DFT results

formula; symmetry; case; theory; remark; formation energy [eV/atom]
hexagonal SrHg2; P6/mmm, No. 191; -; PBEsol+D3(BJ); -; -0.6
cubic Na2TaNbO6; Fm-3m, No. 225; -; revTPSS; -; -2.5
rhombohedral VTaGe2; R-3m, No. 166; -; MACE-MPA-0 (machine-learned potential); -; 0.0
MoRu2Ni; P-6m2; -; r²SCAN; -; 0.2
monoclinic HfTiSiGe; Pm, No. 6; -; MACE-MPA-0 (machine-learned potential); -; -0.7
In3GaAs3P; Amm2; -; PBEsol; -; -0.2
ScCrGe2; Cmcm; -; PBEsol; -; -0.2
trigonal In4Se3S; P-3m1, No. 164; P-3m1 ordering, 0% unlike pairs; PBEsol+D3; doubtful: it includes the strain energy of another functional's geometry; -0.5
monoclinic Pb3TeO6; P21/m, No. 11; -; rev-vdW-DF2; -; -1.2
tetragonal BaSrNb2O6; P4/mmm, No. 123; -; r²SCAN; -; -3.1
rhombohedral CuCdSn2O6; R3, No. 146; -; PBEsol; -; -1.3
ZrVPt2Si2; Pmn21; spins ferromagnetic; PBE; -; -0.9
hexagonal ScTaFe4; P-6m2, No. 187; FM state; PBE; doubtful: it includes the strain energy of another functional's geometry; -0.2
trigonal PtAuNi2Si2; P3m1, No. 156; -; LDA; -; -0.4
AlBSb2; C2/m; -; rVV10; -; 0.2
MnFeCo6; P4/mmm; -; PBE; -; 0.1